Computed values

[HSE06 on r2SCAN geometries] a-InGaZnO₄ at a low density of 4.75 g/cm³, O atom (bonded to 1 In and 2 Zn at 1.92 to 2.12 Å), quenched, defect-free, sample ID 6 (remark: such values missed their lab check; a learned potential made the glass): oxygen-17 quadrupolar coupling C_Q = 4.45 MHz
[r2SCAN] a-InGaZnO (In:Ga:Zn = 10:1:1), O atom (bonded to 4 In; 2.79 Å from the defect) at interstitial H (charge -1; as H on metal; nearest metals In at 1.9 Å, In at 2.2 Å, In at 2.6 Å, In at 3.2 Å and In at 3.3 Å) (remark: such values missed their lab check; a learned potential made the glass; usually not the lowest form at this charge): oxygen-17 quadrupolar coupling C_Q = 2.23 MHz, electric field gradient asymmetry parameter = 0.71